Calculated properties

DFT-PBE predicts that a trigonal Sn2PbS3(10-10) slab (space group P-3m1) (10.8 Å film) has a mean distance to the nearest neighbour of 2.698 Å, a distance between the film's outermost nuclei of 9.550 Å and a shortest distance between two atoms of 2.569 Å.
DFT-PBEsol predicts that an orthorhombic ordered Ta0.5Nb0.5P(010) slab (space group Imm2) (8.3 Å film) has a mean distance to the nearest neighbour of 2.456 Å, a distance between the film's outermost nuclei of 6.629 Å and a shortest distance between two atoms of 2.367 Å.
DFT-PBE predicts that the (100) surface of Co2NiSi6 (space group I4/mmm) (3.8 Å film) has a mean distance to the nearest neighbour of 2.296 Å, a distance between the film's outermost nuclei of 2.103 Å and a shortest distance between two atoms of 2.276 Å.
DFT (LDA) gives the (010) surface of TiTaW2 (space group Cmm2) (4.5 Å film) a mean distance to the nearest neighbour of 2.604 Å, a distance between the film's outermost nuclei of 2.272 Å and a shortest distance between two atoms of 2.501 Å.
DFT-PBEsol predicts that a monoclinic CoGe(100) slab (space group C2/m) (5.7 Å film) has a mean distance to the nearest neighbour of 2.341 Å, a distance between the film's outermost nuclei of 4.349 Å and a shortest distance between two atoms of 2.285 Å.
DFT-PBE predicts that the (001) surface of Tc (space group Fm-3m) (11.6 Å film) has a mean distance to the nearest neighbour of 2.660 Å, a distance between the film's outermost nuclei of 9.427 Å and a shortest distance between two atoms of 2.630 Å.
DFT (LDA) predicts that the (001) surface of B20 MnSi (space group P213) (6.7 Å film) has a mean distance to the nearest neighbour of 2.303 Å, a distance between the film's outermost nuclei of 5.175 Å and a shortest distance between two atoms of 2.286 Å.
DFT-r2SCAN gives the (111) surface of vacancy-ordered double perovskite Rb2SnBr6 (space group Fm-3m) (12.3 Å film) a mean distance to the nearest neighbour of 2.856 Å, a distance between the film's outermost nuclei of 9.231 Å and a shortest distance between two atoms of 2.612 Å.
PBE+D3(BJ) gives a two-dimensional (2D) nanosheet of monoclinic Mo3ReS8 (space group Cm) (2 layers) a mean distance to the nearest neighbour of 2.393 Å, a height between the outermost atoms of 9.256 Å and a mean spacing of the layers of 6.024 Å.
DFT-PBEsol gives a tetragonal Cu2GaBS4(100) slab (space group I-4) (5.1 Å film) a mean distance to the nearest neighbour of 2.000 Å, a distance between the film's outermost nuclei of 5.597 Å and a shortest distance between two atoms of 1.736 Å.
DFT-PBE gives a rutile VO2(100) slab (11.5 Å film) a mean distance to the nearest neighbour of 1.856 Å, a distance between the film's outermost nuclei of 11.13 Å and a shortest distance between two atoms of 1.750 Å.
DFT-r2SCAN gives a monoclinic Ge2Sc2SeTe4(010) slab (space group Cm) (11.5 Å film) a mean distance to the nearest neighbour of 2.711 Å, a distance between the film's outermost nuclei of 9.569 Å and a shortest distance between two atoms of 2.554 Å.
DFT (LDA) gives a hexagonal Ag3Ge(11-20) slab (space group P-6m2) (7.2 Å film) a mean distance to the nearest neighbour of 2.717 Å, a distance between the film's outermost nuclei of 5.632 Å and a shortest distance between two atoms of 2.703 Å.
rev-vdW-DF2 predicts that a two-dimensional (2D) nanosheet of rhombohedral CdSiSeTe2 (space group R3m) (1 layer) has a mean distance to the nearest neighbour of 2.780 Å, a height between the outermost atoms of 6.872 Å and a lattice constant a of 3.829 Å.
DFT-PBEsol gives a cubic CoCuAl(110) slab (space group F-43m) (3.9 Å film) a mean distance to the nearest neighbour of 2.366 Å, a distance between the film's outermost nuclei of 2.636 Å and a shortest distance between two atoms of 2.357 Å.
DFT-PBE predicts that a monoclinic ScTaO4(010) slab (space group C2/c) (5.4 Å film) has a mean distance to the nearest neighbour of 1.905 Å, a distance between the film's outermost nuclei of 4.404 Å and a shortest distance between two atoms of 1.874 Å.